We ran r2SCAN on HfO₂ in the polar orthorhombic Pca2_1 structure with Y replacing 6.25% and Ce replacing 3.12% of the cations, charge-balanced by vacancies on 1.56% of the O sites (stress-free, one quasi-random Hf29Y2CeO63 cell, uniform polarization reversal through the tetragonal structure) (remark: the same calculation in r2SCAN+rVV10 missed its lab check; real films switch at far lower fields) and found that its intrinsic coercive field from the maximum slope of the switching path, forward is 14.1 MV/cm and its backward intrinsic coercive field (maximum-slope estimate from the switching path) is 10.9 MV/cm.
We ran r2SCAN+rVV10//rev-vdW-DF2 on the dissociation of adsorbed BHF₂ into adsorbed BHF and F on Ir(211) (remark: the same calculation in rev-vdW-DF2 missed its lab check; only an estimate, as no saddle converged) and found that its intrinsic activation energy of the surface step, from the adsorbed reactant is 0.29 eV and its apparent activation energy relative to the gas-phase reactant is -0.05 eV.
When a Ga atom (bonded to 4 O; 2.92 Å from the defect) at interstitial H (charge -1; as H on metal; nearest metals Ga at 1.5 Å, Ga at 2.9 Å, Ga at 2.9 Å, Ga at 3.0 Å and Ga at 3.3 Å) in a-Ga₂O₃ is calculated with r2SCAN (remark: such values missed their lab check; a learned potential made the glass; usually not the lowest form at this charge), the ⁷¹Ga C_Q is -21.7 MHz and the EFG tensor asymmetry is 0.24.
We ran HSE06 on the Mo interstitial in monoclinic HfO₂ [P2₁/c] (charge +3, spin 1/2, about C1 symmetry, nucleus: Hf with 7 O at 2.04 to 2.25 Å, 3.87 Å from the atom with the most spin) (remark: hardly checked against measurements for such a metal; the isotropic part lacks core polarization) and found that its ¹⁷⁷Hf Fermi contact hyperfine interaction is 8.87 MHz and its ¹⁷⁷Hf anisotropic hyperfine parameter b (A∥ = a + 2b) is 0.67 MHz.
When an inhibitor layer of butylamine (bound by BuNH2 + OH* → C4H10N* + H2O) on amorphous Al₂O₃ with 7.2 OH/nm² (1.11 nm² cell) is calculated with HSE06-D3(BJ)//r2SCAN+rVV10 (remark: r2SCAN+rVV10 missed its lab check on layers' densities and losses; one patch of a glass that a learned potential made; some protons have moved; the full layer is unfavourable at 200 °C and 100 Pa; the slab has a lower form), the incremental reaction energy per molecule from 2.7 to 3.6 molecules per nm² is 0.20 eV and the incremental reaction energy per molecule from 3.6 to 4.5 molecules per nm² is 0.53 eV.
When phenol adsorbed on bare W(110) (coverage 0.88 per nm², intact) is calculated with rev-vdW-DF2, the shortest interfacial C-W bond, adsorbate C to substrate W is 2.20 Å.
When the reaction Y-O + HF → Y-F + H-O of one molecule with one Y-O bond in Y₂O₃ (amorphous) (at one 2.21 Å bond picked as typical, with the attacked Y bonded to 6 O, and the leaving O to 4 Y at angles of 94°, 106° and 132° to the bond) is calculated with r2SCAN on r2SCAN+rVV10 geometries (remark: the same calculation in r2SCAN+rVV10 missed its lab check on reaction energies; a learned potential made the glass; other bonds change too; the search is unsure in glasses with a metal; the molecule falls apart with no barrier; the attacked bond doesn't fully break), the product-state energy with the free molecule plus empty glass as the zero of energy (negative = more stable) is -0.99 eV.
When an O atom (bonded to 3 Ga; 2.87 Å from the defect) at an O vacancy (charge 0; the missing O was bonded to 1 In and 3 Ga; nearest metals Ga at 1.3 Å, In at 2.2 Å, Ga at 2.4 Å, Ga at 3.0 Å and In at 3.5 Å) in amorphous In-Ga-O with In:Ga = 1:5 is calculated with r2SCAN (remark: not checked against measurements; a learned potential made the glass; with the core hole its sign may differ), the initial-state O 1s core-level binding energy shift relative to the O average in the defect-free film is 0.41 eV and the initial-state O 1s core-level binding energy shift relative to the same atom in the defect-free structure is 0.30 eV.
We ran LAK ΔSCF on r2SCAN geometries on an O atom (neighbours Zn at 1.87 Å (which has 4 O), Zn at 1.89 Å (4 O), Zn at 1.89 Å (5 O); 1.98 Å from the defect) at an O vacancy (charge +2; the missing O was bonded to 1 Ga and 3 Zn; nearest metals Zn at 1.8 Å, Zn at 2.3 Å, Zn at 2.3 Å, Ga at 2.3 Å and Ga at 3.2 Å) in amorphous oxide with a metal composition of In:Ga:Zn = 1:1:4 (remark: not checked against measurements; a learned potential made the glass; includes a lasting rearrangement of the glass; without the cell's charged background, about 0.2 eV higher per unit of positive charge) and found that its oxygen 1s core-level binding energy minus its mean value in the film without defects is -0.69 eV.
We ran rev-vdW-DF2//r2SCAN+rVV10 on trisilylamine adsorbed on 4H-SiC(0001), with one OH on each top Si atom (coverage 1.02 per nm², intact) (remark: not checked against measurements; an idealized termination) and found that its adsorption energy (negative if bound) is -0.44 eV.
We ran ωB97M-V//ωB97X-D3(BJ) on the gas-phase dipolar dissociation e⁻ + Sc(SH) → Sc⁺ + SH⁻ + e⁻ (remark: not checked against measurements; a ground state's spin is unsure; spin-contaminated) and found that its thermodynamic energy threshold E_thr at 0 K is 7.41 eV.
When HCOOH on α-cristobalite SiO₂(101) with 2.4 trimethylsiloxy and 2.4 OH groups per nm² (coverage 0.61 per nm², intact) is calculated with r2SCAN+rVV10 (remark: distant slab atoms move, so it may depend on the cell's size; one of several forms of this termination; at best metastable, as a reacted form is lower in r2SCAN+rVV10), the distortion energy of the surface on adsorption is 0.17 eV, the adsorbate deformation energy is 0.04 eV, the E_int between the deformed adsorbate and surface is -0.99 eV, the ΔEc,nl on adsorption (nonlocal dispersion term) is -0.24 eV, the change in zero-point energy upon adsorption is 0.04 eV and the maximum harmonic frequency of the adsorbate is 3172 cm^-1.
We ran transition-state theory on r2SCAN+rVV10 on the reaction C4H11N* → C4H8 + H2N* + H* at a full inhibitor layer of butylamine (bound by BuNH2 → C4H11N*; 1.7 per nm²) on amorphous Si₃N₄ surface with 4.3 NH₂ nm⁻² and 4.3 NH nm⁻² (1.16 nm² cell) (remark: this method missed its lab check on layers' densities and losses; its edge-sharing tetrahedra may be unusually reactive; one patch of a glass that a learned potential made; other bonds change too; the initial surface has a lower form; the loss may only thin the layer; the slab has a lower form) and found that its lg(r_net / s⁻¹) per site, competing pathways excluded, T = 150 °C is -5.4, its lg(r_net / s⁻¹) per site, competing pathways excluded, T = 250 °C is -2.0, its lg(r_net / s⁻¹) per site, competing pathways excluded, T = 350 °C is 0.3 and its lg(r_net / s⁻¹) per site, competing pathways excluded, T = 450 °C is 2.0.
We ran vdW-DF2 on atomic O adsorbed on clean Ru(0001) (coverage 0.99 per nm²) (remark: the same calculation in r2SCAN+rVV10 missed its lab check) and found that its adsorption energy (negative if bound) is -5.65 eV and its adsorption energy relative to ½ O₂ is -2.96 eV.
We ran detailed balance with unit sticking on r2SCAN+rVV10//rev-vdW-DF2 on SiBr₃Cl adsorbate on NbSi₂(101̄2), Si-terminated (remark: the same calculation in rev-vdW-DF2 missed its lab check on binding energies) and found that its log10(k_des/s⁻¹) at 200 °C is 12.2, its log10(k_des/s⁻¹) at 300 °C is 13.0 and its log10(k_des/s⁻¹) at 400 °C is 13.5.
When surface-bound SiH₃ on the mixed Co/Si-terminated (100) plane of CoSi (1.17 nm² cell) is calculated with optB88-vdW//rev-vdW-DF2 (remark: not checked against measurements), the ΔEf per adsorbate at 0.9 nm^-2 vs. SiH₄(g) and H₂(g), mean is -1.03 eV, the ΔEf per adsorbate at 1.7 nm^-2 vs. SiH₄(g) and H₂(g), mean is -1.07 eV, the ΔEf per adsorbate at 3.4 nm^-2 vs. SiH₄(g) and H₂(g), mean is -1.08 eV, the ΔEf per adsorbate at 4.3 nm^-2 vs. SiH₄(g) and H₂(g), mean is -1.06 eV, the ΔEf per adsorbate at 5.1 nm^-2 vs. SiH₄(g) and H₂(g), mean is -1.04 eV and the ΔEf per adsorbate at 6.0 nm^-2 vs. SiH₄(g) and H₂(g), mean is -0.87 eV.